DFT results

tetragonal Mg-doped BaTiO3 with the Mg_Ti–V_O pair sitting at its 180° (100) domain wall, with a and b clamped to SrTiO3, charge 0, defect at (0.5, 0.5, 0.5) and (0.5, 0.5, 0) of the non-polar parent's cell, one defect per 65 Å² of wall; HSE06 on r2SCAN+rVV10 geometries (remark: not checked against measurements; the defect partly reverses its neighbours); defect binding energy at the domain wall, where positive values favor binding 0.021 eV; abs(ΔE) between the two domains 0.044 eV